- gaseous RuF3Cl⁺, doublet, cation of: chlorotrifluororuthenium: ωB97X-D3(BJ) (remark: a ground state's spin is unsure) max. bond angle F-Ru-F 126 deg